DFT results

r2SCAN+rVV10 predicts that Zn5TeS4 [I-4m2] has a mass density of 4.62 g/cm3, a decomposition energy (negative if stable) of 40 meV per atom and a cohesion energy of 3.17 eV per atom.
r2SCAN predicts that AgInSe₂ [#166] has a net spin moment of 0.00 μB/atom.
r2SCAN gives Mo₂NbRe [#216] a net spin moment of 0.00 μB/atom.
r2SCAN+rVV10 gives the Si₃W₅(110) surface [#140] a surface energy per unit area of 2.67 J/m^2.
HSE06 gives O₄₈Pb₁₅SnZr₁₆ [#44] a cell volume per atom of 14.6 Å³/atom.
r2SCAN gives the HoO₃Sc(121) surface [#62] (remark: 4f levels left out) a VBM depth below vacuum of 6.46 eV.
r2SCAN+rVV10 predicts that the Ba₂InSe₅Sm(010) surface [#36] has a surface energy per unit area of 0.52 J/m^2.
r2SCAN gives the Au₂La₆N(112̄) surface [#14] a surface energy per unit area of 0.77 J/m^2.
HSE06, as a correction to r2SCAN+U+rVV10 gives the Ruddlesden-Popper O₄Sr₂Ti(001) surface [#139] an ionisation energy calculated with HSE06 of 4.75 eV and a hybrid-functional (HSE06) electron affinity at the most stable facet of 1.22 eV.
r2SCAN predicts that Cu₂In₂MgS₅ [#8] has a lowest E_f (antisite pair) of 0.01 eV.
r2SCAN+rVV10 predicts that Bi₂GeTe₄ [#166] has a mass density of 7.31 g/cm3, a decomposition energy (negative if stable) of 22 meV per atom and a cohesion energy of 2.93 eV per atom. Experiment gives it a density of 7.512 g/cm³ (trigonal, calculated from X-ray cell).
r2SCAN predicts that the (10-11) surface of Sr3AsP2 [P-62m] (remark: may be polar) has a surface energy per unit area of 0.78 J/m^2.